Calculated properties

[PBEsol] cubic AgCr₂Te₄ (No. 227), (001) in-plane biaxial strain of +0.5%: electronic density of states near the Fermi level (within about 0.4 eV) = 0.327 states/eV per atom, degree of spin polarisation around EF = 37.90 %, highest spin magnetic moment among all atomic sites = 2.900 Bohr magnetons, elastic strain energy = 0.247 meV/atom, average in-plane stress (tensile positive) = 0.319 GPa
[r2SCAN] orthorhombic Ni₅Pd₄Fe₂Mn (No. 25), (001) in-plane biaxial strain of +1%: electronic density of states near the Fermi level (within about 0.4 eV) = 0.553 states/eV per atom, degree of spin polarisation around EF = -50.52 %, highest spin magnetic moment among all atomic sites = 3.789 Bohr magnetons
[PBEsol] orthorhombic InPd₅ (No. 25), constrained to the Ag₅In lattice (remark: doubtful): electronic density of states near the Fermi level (within about 0.4 eV) = 1.145 states/eV per atom
[LDA] TaWSe4 (P-3m1), -0.5% biaxial strain in the (0001) plane: electronic density of states near the Fermi level (within about 0.4 eV) = 0.360 states/eV per atom
[r2SCAN] orthorhombic CuCa₂ (No. 62): electronic density of states near the Fermi level (within about 0.4 eV) = 0.715 states/eV per atom
[r2SCAN] orthorhombic TiVGe₂ (No. 59), constrained to the HfTiGe₂ lattice (remark: doubtful): electronic density of states near the Fermi level (within about 0.4 eV) = 0.618 states/eV per atom, degree of spin polarisation around EF = 14.70 %, highest spin magnetic moment among all atomic sites = 1.818 Bohr magnetons
[PBE] ZrTi4V2N7 (R3m), +1% biaxial strain in the (0001) plane: electronic density of states near the Fermi level (within about 0.4 eV) = 0.554 states/eV per atom, average in-plane stress (tensile positive) = 4.835 GPa
[PBE+U] Nb2WVO8 (C2/m) (remark: not the ground state): electronic density of states near the Fermi level (within about 0.4 eV) = 0.456 states/eV per atom, degree of spin polarisation around EF = -9.89 %, highest spin magnetic moment among all atomic sites = 1.921 Bohr magnetons
[PBEsol] monoclinic PdMn (No. 12), P = 12 GPa: electronic density of states near the Fermi level (within about 0.4 eV) = 0.824 states/eV per atom, highest spin magnetic moment among all atomic sites = 3.335 Bohr magnetons; vs experiment: PdMn (CuAuI type, P4/mmm) at ambient pressure: ordered moment 4.4 μB (for Mn, 298 K, neutron diffraction)
[SCAN] HfZr2NbSe8 (Pmm2) (remark: doubtful): electronic density of states near the Fermi level (within about 0.4 eV) = 0.334 states/eV per atom
[PBEsol] rhombohedral Fe₁₇Sc₂C₃ (No. 166), ε = +2.4% along [0001], all other strain components zero: electronic density of states near the Fermi level (within about 0.4 eV) = 1.024 states/eV per atom, degree of spin polarisation around EF = -8.61 %, highest spin magnetic moment among all atomic sites = 2.381 Bohr magnetons, axial stress under uniaxial loading (tensile positive) = 6.935 GPa
[WC] monoclinic WNb₃O₈ (No. 12), -2.25% biaxial strain parallel to (001), zero out-of-plane strain: electronic density of states near the Fermi level (within about 0.4 eV) = 0.417 states/eV per atom
[LDA] trigonal ordered CuS₀.₅Se₀.₅ (No. 156), (0001) in-plane biaxial strain of +0.75%: electronic density of states near the Fermi level (within about 0.4 eV) = 0.308 states/eV per atom, elastic strain energy = 1.062 meV/atom, average in-plane stress (tensile positive) = 1.489 GPa
[vdW-DF-cx] monoclinic Fe₃Ru₃La₂Si₄ (No. 10): electronic density of states near the Fermi level (within about 0.4 eV) = 0.847 states/eV per atom, degree of spin polarisation around EF = -42.02 %, highest spin magnetic moment among all atomic sites = 1.404 Bohr magnetons
[r2SCAN] rhombohedral Si₇Ge₃Sn₄ (No. 160), (101̄0) in-plane biaxial strain of +1%: electronic density of states near the Fermi level (within about 0.4 eV) = 0.104 states/eV per atom
[PBE] tetragonal HgMnBa₂S₄ (No. 123), antiferromagnetic order between adjacent (001) planes (remark: doubtful): electronic density of states near the Fermi level (within about 0.4 eV) = 0.242 states/eV per atom